{"formula": "BaMgAuZn", "sg": "R3m", "case": "(11-20) surface plane, 7.0 Å thick layer", "xc": "rev-vdW-DF2", "remark": "doubtful", "N(E) within ~0.2 eV of E_F [states/eV per atom]": 0.577}
{"formula": "NiCuAl", "sg": "I4mm", "case": "(110) surface plane, 10.3 Å thick layer", "xc": "PBEsol", "N(E) within ~0.2 eV of E_F [states/eV per atom]": 0.486}
{"formula": "Cs2Sr4BiSbO10", "sg": "C2/m", "xc": "GW (G0W0@r²SCAN)", "median of the energy distribution of optical transitions [eV]": 10.91}
{"formula": "Zr4InC2S", "sg": "P-6m2", "case": "neutral Zr-on-In antisite, 32-atom cell", "xc": "r2SCAN", "N(E) within ~0.4 eV of E_F [states/eV per atom]": 0.398}
{"formula": "La2RhSn4", "sg": "Amm2", "case": "(010) surface plane, 11.5 Å thick layer", "xc": "r²SCAN+SOC", "remark": "doubtful: it includes the strain energy of another functional's geometry", "surface formation energy [J m-2]": 1.12}
{"formula": "Ru2Pt3", "sg": "R-3m", "case": "platinum-site gold (next to 12 Pt), 1/21 substitution", "xc": "r²SCAN+SOC", "remark": "doubtful: it includes the strain energy of another functional's geometry", "substitutional energy [eV]": 0.32}
{"formula": "Hf3Ta2S3Se7", "sg": "P3m1", "case": "neutral Ta vacancy (site 2 of 2), 45-atom cell, from the pure elements", "xc": "r2SCAN", "remark": "doubtful: it includes the strain energy of another functional's geometry", "formation energy [eV]": 3.49}
{"formula": "Cu2InSe2S", "sg": "Cc", "case": "(010) surface, 5.9 Å film", "xc": "r2SCAN", "N(E) within ~0.2 eV of E_F [states/eV per atom]": 0.836}
{"formula": "NbCo2Ni", "sg": "R-3m", "xc": "r2SCAN", "remark": "doubtful", "heat of formation [eV atom⁻¹]": -0.14}
{"formula": "Ag2MnCr2S6", "sg": "C2/m", "case": "(010) surface plane, 10.2 Å thick layer", "xc": "r²SCAN+rVV10", "total magnetic moment per atom [μB/atom]": 0.82}
{"formula": "Ba2PtSi", "sg": "Amm2", "xc": "SG4", "N(E) within ~0.2 eV of E_F [states/eV per atom]": 0.560}
{"formula": "Zn5Se4Te", "sg": "Imm2", "case": "neutral interstitial zinc, 30-atom supercell, elemental reference states", "xc": "r2SCAN", "formation energy [eV]": 2.83}
{"formula": "B1 thorium(IV) carbide", "case": "(001) surface plane, 5.3 Å thick layer", "xc": "PBEsol", "workfunction [eV]": 2.63}
{"formula": "W6Mo", "sg": "Fmmm", "case": "(010) surface, 8.9 Å film", "xc": "EAM (force field)", "surface formation energy [J m-2]": 2.51}
{"formula": "NaAlP2Se6", "sg": "C2", "case": "two-dimensional crystal, 3-layer stack", "xc": "rVV10", "cleavage energy [J m-2]": 0.32}
{"formula": "Hf2CuAs4", "sg": "P-4m2", "case": "copper-site zinc, 1/4 substitution", "xc": "HSE06", "N(E) within ~0.4 eV of E_F [states/eV per atom]": 0.168}
{"formula": "LaY2Ga6", "sg": "P-31m", "xc": "HSE06", "N(E) within ~0.4 eV of E_F [states/eV per atom]": 0.349}
{"formula": "Co6TiSi4", "sg": "P-6m2", "xc": "r²SCAN-L", "mean atomic volume [Å³/atom]": 11.5}
{"formula": "Pt5Al", "sg": "P4/mmm", "case": "(101) surface, 10.8 Å film", "xc": "MGGAC", "N(E) within ~0.2 eV of E_F [states/eV per atom]": 0.790}
{"formula": "Zr6AgIn", "sg": "Pm-3", "case": "indium-site magnesium, 1/4 substitution", "xc": "HISS", "N(E) within ~0.4 eV of E_F [states/eV per atom]": 0.681}
{"formula": "Sc4HfN4", "sg": "R-3m", "xc": "HSE06", "remark": "doubtful: it includes the strain energy of another functional's geometry", "heat of formation [eV atom⁻¹]": -1.82}
{"formula": "Bi3Te2S", "sg": "P-3m1", "case": "bismuth-site ruthenium (next to 3 S), 1/18 substitution", "xc": "optB88-vdW", "remark": "doubtful: it includes the strain energy of another functional's geometry", "substitutional energy [eV]": 1.25}
{"formula": "CaLa2Zn", "sg": "P4mm", "case": "neutral vacant lanthanum site (13-fold site), 32-atom supercell, elemental reference states", "xc": "HSE06", "remark": "doubtful: it includes the strain energy of another functional's geometry", "formation energy [eV]": 1.62}
{"formula": "In5P2Sb3", "sg": "Cm", "case": "neutral Sb-on-In antisite (site 3 of 5), 40-atom cell", "xc": "r²SCAN+D4", "remark": "doubtful", "total spin magnetic moment of the cell [μ_B]": 0.222, "largest on-site spin moment [μ_B]": 0.059}